low-density a-InGaZnO4 (ρ = 5.53 g/cm³), Ga atom (bonded to 4 O; 3.95 Å from the defect) at interstitial H (charge +1; as a hydroxyl; nearest metals Zn at 2.4 Å, Ga at 2.5 Å, Ga at 2.5 Å, In at 2.6 Å and In at 3.0 Å) by HSE06 on r²SCAN geometries (remark: such values missed their lab check; a learned potential made the glass) → ⁷¹Ga quadrupole coupling constant (C_Q) -19.4 MHz